1. gold monobromide (AuBr), Te substituting for Br (Te_Br) in a sheet, x_Te = 25%: hybrid DFT (HSE06) (remark: doubtful: the k-mesh, or the interpolation on it, may be too coarse) workfunction 5.75 eV
2. TaMoSe4, Bi substituting for Ta (Bi_Ta) in a sheet, x_Bi = 25%: RPBE workfunction 5.18 eV
3. C54 TiSi2 (space group Fddd), (001) surface, 10.7 Å film: DFT-PBE workfunction 3.68 eV [observed: TiSi2 (Fddd): work function 4 eV (approximate mid-value of reported values)]
4. BiSbTe3, Si substituting for Sb (Si_Sb) in a sheet, biaxial strain ε∥ = +0.8%, Si doping level 25%: DFT-PBE workfunction 4.92 eV